{"formula": "C3NH5Cl", "case": "two-dimensional crystal", "xc": "hybrid DFT (HSE06)", "lowest zone-centre optic mode frequency (negative when imaginary) [cm-1]": 20.41}
{"formula": "Ba3La6CoNi2", "sg": "P-31m", "xc": "MACE-MPA-0 (machine-learned potential)", "lowest zone-centre optic mode frequency (negative when imaginary) [cm-1]": -31.87}
{"formula": "Si2H2Cl4", "sg": "P21/c", "case": "at 2 GPa", "xc": "DFT (LDA)", "lowest zone-centre optic mode frequency (negative when imaginary) [cm-1]": 51.81}
{"formula": "Ni2MnZr2", "sg": "Immm", "xc": "MACE-MPA-0 (machine-learned potential)", "lowest zone-centre optic mode frequency (negative when imaginary) [cm-1]": 127.4}